{"compound": "RuLaCa₂O₆", "space_group": "P1̄, No. 2", "system": "calculated at 300 K", "method": "r2SCAN", "frequency below which heat is carried in 100 nm grains (50%) [cm-1]": 64, "frequency below which heat is carried in 100 nm grains (90%) [cm-1]": 239}
{"compound": "TmRbS₂", "space_group": "R3̄m, No. 166", "system": "conduction electrons", "method": "r2SCAN + spin-orbit coupling", "Seebeck coefficient at 600 K (doping 1e+18 per cm³) [μV/K]": -619, "Seebeck coefficient at 600 K (doping 1e+19 per cm³) [μV/K]": -421, "Seebeck coefficient at 600 K (doping 1e+20 per cm³) [μV/K]": -229, "Seebeck coefficient at 600 K (doping 1e+21 per cm³) [μV/K]": -79}